DFT results

Compound  Space group  System  Method  Remark  Result  observed
CaGa2  R-3m  on the lattice of CaSi2  WC  -  density of states N(E) averaged over approximately E_F ± 0.2 eV 0.763 states/eV per atom; Fermi velocity averaged over the Fermi surface 5.340 10⁵ m/s  -
RuZrSr2O6  P4/mmm  at 2 GPa  DFT (PBE)  doubtful  density of states N(E) averaged over approximately E_F ± 0.2 eV 0.278 states/eV per atom; largest on-site spin moment 1.392 μB  -
PdRh  P4/mmm  -1.2% uniaxial strain along [110]  DFT (LDA)  -  density of states N(E) averaged over approximately E_F ± 0.2 eV 1.767 states/eV per atom; Fermi velocity averaged over the Fermi surface 3.570 10⁵ m/s  -
Mn3GaN  Pm-3m  -  WC  -  density of states N(E) averaged over approximately E_F ± 0.2 eV 0.649 states/eV per atom; spin polarization ratio near the Fermi energy -27.27 %; largest on-site spin moment 0.900 μB  ordered moment 2.34 μB (cubic, for Mn, 4.2 K)
AlCuAg2  P4/mmm  at 16 GPa  DFT (r2SCAN)  -  density of states N(E) averaged over approximately E_F ± 0.2 eV 0.257 states/eV per atom  -
BiSbSe3  R3m  at 8 GPa  DFT (LDA)  -  density of states N(E) averaged over approximately E_F ± 0.2 eV 0.228 states/eV per atom  -
δ′-niobium nitride  P63/mmc  -  DFT (PBE)  -  density of states N(E) averaged over approximately E_F ± 0.2 eV 0.302 states/eV per atom; Fermi velocity averaged over the Fermi surface 4.411 10⁵ m/s; relative energy E_rel vs. the WC-type polymorph 153.5 meV/atom  -
WMnPAs  P3m1  -  WC  not the ground state  density of states N(E) averaged over approximately E_F ± 0.2 eV 0.569 states/eV per atom; Fermi velocity averaged over the Fermi surface 3.482 10⁵ m/s; spin polarization ratio near the Fermi energy 1.87 %; largest on-site spin moment 1.857 μB  -
MoSiC2  P63mc  +2% biaxial strain in the (0001) plane  DFT (LDA)  doubtful  density of states N(E) averaged over approximately E_F ± 0.2 eV 0.349 states/eV per atom  -
Sr2ZrNbO6  P4/mmm  -  r²SCAN+rVV10  -  density of states N(E) averaged over approximately E_F ± 0.2 eV 0.225 states/eV per atom  -
Sn2ZnCuO6  R3  -  vdW-DF-C09  -  density of states N(E) averaged over approximately E_F ± 0.2 eV 0.399 states/eV per atom; spin polarization ratio near the Fermi energy -99.61 %; largest on-site spin moment 0.595 μB  -
TaN (tantalum nitride)  P63/mmc  -  DFT (PBE)  -  density of states N(E) averaged over approximately E_F ± 0.2 eV 0.169 states/eV per atom; Fermi velocity averaged over the Fermi surface 4.043 10⁵ m/s  -
Ru3LaSi2  P6/mmm  at 12 GPa  DFT (r2SCAN)  doubtful: it relaxed to a cell whose proportions differ from the given one's by over 8%  density of states N(E) averaged over approximately E_F ± 0.2 eV 0.285 states/eV per atom  -
Ti4NbN5  R-3m  +1.6% uniaxial strain along [0001], other dimensions held  DFT (r2SCAN)  -  density of states N(E) averaged over approximately E_F ± 0.2 eV 0.430 states/eV per atom; strain energy 3.649 meV/atom; tension-positive uniaxial stress 7.689 GPa  -
Si4GeC3  P-43m  +3% biaxial strain in the (001) plane  DFT (PBE)  doubtful  density of states N(E) averaged over approximately E_F ± 0.2 eV 0.113 states/eV per atom  -
InPdLi2  F-43m  +1.5% uniaxial strain along [111]  DFT (PBEsol)  -  density of states N(E) averaged over approximately E_F ± 0.2 eV 0.370 states/eV per atom; Fermi velocity averaged over the Fermi surface 8.850 10⁵ m/s; strain energy 0.911 meV/atom; tension-positive uniaxial stress 1.459 GPa  -